Compound & Theory & Remark & ΔE$_{rxn}$ (electronic) [eV] & Free energy of reaction, ΔG$_{r}$, at 200 °C and a partial pressure of 1 bar for each gas [eV] & Free energy of reaction, ΔG$_{r}$, at 300 °C and a partial pressure of 1 bar for each gas [eV] & Free energy of reaction, ΔG$_{r}$, at 400 °C and a partial pressure of 1 bar for each gas [eV] \\
\hline
the reaction IrCp(CO)2(g) + 5/4 NH3(g) → Ir(s) + 3/4 CpH(g) + 5/4 HCN(g) + 2 CO(g) + 3/2 H2(g) & optB88-vdW//rev-vdW-DF2 & this method missed its lab check, putting depositions too far uphill & 3.49 & 0.81 & 0.36 & -0.10 \\
reaction 3 MoO2Cl2(g) + 4 H2(g) → Mo(s) + 2 MoOCl3(g) + 4 H2O(g) & rev-vdW-DF2 & this method missed its lab check, putting depositions too far uphill & 0.67 & 1.46 & 1.48 & 1.50 \\